Computed values

| formula | functional | height of Mo above the clean surface's top atoms [Å] | displacement of Mo from the lattice site [Å] | distance from Mo to the nearest Nb [Å] | Bader charge of Mo [e] | largest displacement of a host atom [Å] |
|---|---|---|---|---|---|---|
| Mo substituting for one Nb atom in the first layer of the Nb(110) surface | rev-vdW-DF2 | -0.13 | 0.14 | 2.67 | -0.57 | 0.06 |